Simulation summary

r2SCAN gives TbPdAs in Pnma a bulk modulus B0 of 116 GPa. r2SCAN gives a tetragonal dysprosium iron aluminum boride DyFe₂Al₂B(100) slab in P4/mmm (remark: on the DyFeB side of (100), C next to Dy, H to Dy and Fe) an energy barrier for dissociating gaseous CH₄ on the surface (r²SCAN) of 0.523 eV, a dissociation barrier of adsorbed CH₄ (r2SCAN) of 0.79 eV and a DFT-r2SCAN transition-state energy for bond cleavage in CH₄ of 0.52 eV. r²SCANh predicts that PbMg40Zn7N32 in Cm (no spin) has a volume per atom of 12.4 Å³ per atom. r2SCAN gives an orthorhombic zirconium gallium nitride Zr₃GaN(001) slab in Cmcm a γ_surf of 2.07 J/m^2. r²SCAN+rVV10 predicts that a monoclinic europium zinc arsenide Eu₂Zn₂As₃(001) slab in C2/m has a work function of 2.99 eV. PBEsol predicts that tetragonal Y-Ti-Ga compound YTi₂Ga₄ in I4/mmm has a ρ_calc of 6.41 g cm⁻³, an energy relative to competing phases of 13 meV atom⁻¹ and a N(EF) of 0.79 per eV per atom. r2SCAN gives triclinic Y₈Sc₂₄N₃₂Br in P1 (no spin) a formation energy from the elements of -1.97 eV/atom. PBEsol predicts that tetragonal ZrGeSb in P4/nmm has a volume per atom of 20.6 Å³ per atom. learned potential, on a structure that it relaxed and DFT didn't gives the (001) surface of Zr2TiRh3 in Immm a MLIP adsorption energy of CO at the MLIP-relaxed geometry, without DFT relaxation of -1.09 eV. r2SCAN gives trigonal copper scandium selenide CuScSe₂ in P3m1 a formation energy from the elements of -1.28 eV/atom. r²SCAN+rVV10 predicts that trigonal Sb₄SiSe₄ in P3̄m1 has a shear modulus of 22 GPa and a Young's modulus (Y) of 54 GPa. r²SCAN+rVV10 gives gamma-Li₃PS₄ a volume per atom of 19.4 Å³ per atom. r2SCAN gives orthorhombic MnCoSi an average formation energy E_f for a vacancy set of 1.87 eV. r2SCAN gives monoclinic barium cobalt niobium oxide Ba₈CoNb₇O₂₈ in Cm a formation energy from the elements of -2.89 eV/atom. optB86b-vdW predicts that TaNb2Te6 in C2/m has a volume per atom of 26.2 Å³ per atom. PBEsol gives a neutral vacancy on the copper sublattice (V_Cu) in cubic Zr-Cu-Ag compound ZrCu₄Ag in F4̄3m (Cu-rich) an energy of formation of 1.27 eV. r²SCAN, harmonic gives Ni2Si3 in P63/mmc a r2SCAN frequency of the lowest optical mode at Γ (negative values denote imaginary frequencies) of 104 cm⁻¹, a highest q = 0 phonon frequency from the analytic part of the r2SCAN dynamical matrix of 383 cm⁻¹, a r2SCAN frequency of the softest cell-doubling mode (imaginary shown as negative) of 62 cm⁻¹, a r2SCAN imaginary soft-mode frequency (most negative value, 0 if none) of 0 cm⁻¹, a maximum phonon frequency (r2SCAN) of 425 cm⁻¹ and a r2SCAN phonon frequency averaged over all modes of 269 cm⁻¹. r2SCAN gives Li5ReN4 in Pmmn an energy of the self-trapped hole level above the valence band maximum of 0.71 eV and a stabilisation energy of the self-trapped hole relative to the delocalised hole of 0.21 eV. r2SCAN predicts that monoclinic potassium beryllium oxide K₄Be₃O₅ in C2/c has a shear modulus of 27 GPa and a Young's modulus (Y) of 70 GPa. r²SCAN+rVV10 gives scheelite CaWO₄ a shear modulus of 39 GPa and a Young's modulus (Y) of 103 GPa. Experiment gives it a shear modulus of 37.4 GPa (scheelite, single crystal, 298 K, isotropic average) and a Young's modulus of 96 GPa. HSE06 gives orthorhombic Cu₂GeTeS₂ in Imm2 a calculated band gap Eg of 1.08 eV. r²SCAN+rVV10 predicts that a neutral vacancy on the tellurium sublattice (V_Te) in tetragonal beryllium gallium telluride BeGa₂Te₄ in I4̄ has a total magnetic moment change ΔM upon vacancy formation of 0.00 Bohr magnetons. r2SCAN gives tetragonal Hf-Pt-Sn compound HfPt₆Sn in P4/mmm a ρ_calc of 18.79 g cm⁻³, an energy relative to competing phases of -1 meV atom⁻¹, an energy of cohesion of 6.25 eV/atom and a N(EF) of 0.23 per eV per atom. DD-r²SCANH with spin-orbit coupling predicts that stibnite Sb₂S₃ has an energy by which the lowest direct gap exceeds the band gap with the DD-r2SCANH functional of 0.09 eV. r²SCAN+U gives orthorhombic barium praseodymium nickel oxide BaPr₂NiO₅ in Immm (remark: 4f moments left out) a net spin moment of 0.00 Bohr magnetons per atom. r²SCAN+rVV10 predicts that tetragonal lithium calcium antimonide LiCaSb in P4/nmm has a volume per atom of 24.7 Å³ per atom. r²SCAN+rVV10 predicts that orthorhombic Ru-Rh compound Ru₅Rh₇ in Cmmm has a shear modulus of 199 GPa and a Young's modulus (Y) of 493 GPa. r2SCAN gives triclinic AuSeO₃ in P1̄ a net spin moment of 0.00 Bohr magnetons per atom. PBEsol gives Cu2CdSiSe4 in Pmn21 a shear modulus of 25 GPa and a Young's modulus (Y) of 68 GPa. the study of adsorption in HSE06 (starting from r²SCAN's structures) gives an orthorhombic Ho₂PSe(010) slab in Pmmn an energy of hydrogen adsorption with the Heyd–Scuseria–Ernzerhof (HSE06) functional of 0.13 eV. r2SCAN gives a monoclinic Mn-Al compound Mn₅Al(111) slab in P2/m a work function of 4.13 eV. r²SCAN+rVV10 predicts that PbSn3 in P-4m2 (remark: with most of the surface rearranged) has an elongation of the Wulff shape of 1, a flatness of the Wulff polyhedron of 1.04, a fraction of the Wulff shape covered by the predominant {hkl} family of 26 %, a weighted surface energy γ̄ (Wulff shape) of 0.64 J/m^2, an energy of formation for a particle 5 nanometres in size of 0.266 eV/atom and a Wadell sphericity of the Wulff polyhedron of 0.97.